When Co2Ga2Ge (P-3m1) is calculated with MACE-MPA-0 (machine-learned potential), the formation energy from the elements is -0.26 eV atom⁻¹.

When HfIn6Zr (P4/mmm) is calculated with vdW-DF-cx, the DOS near EF (about ±0.4 eV) is 0.322 states/eV per atom.

We ran PET-OMat-S (machine-learned potential) on Hf2V2SiGe (I4mm) (remark: without LO-TO splitting) and found that its highest optical phonon frequency at Γ is 359 1/cm.

When Cd2HgS4Sn (Cmmm) is calculated with SCAN, the DOS near EF (about ±0.2 eV) is 0.217 states/eV per atom.

When MgAg2GeTe4 (P1) is calculated with PET-OMAD-S (machine-learned potential), the polycrystalline transverse sound velocity is 1.590 km/s and the elastic Debye temperature θD is 169.1 K.

We ran rev-vdW-DF2 on Se7TeV2Zr2 (Pm) and found that its magnetic moment is 0.19 μ_B/atom.

We ran DFT (PBEsol) on Sc3S4 (C2/m) (-1.5% biaxial strain in the (010) plane) and found that its atomic volume is 18.9 Å3/atom.

We ran HSE06@PBE on F6K2Sn (Fm-3m) (on the lattice of Tl2SnF6) and found that its theoretical band gap is 7.83 eV.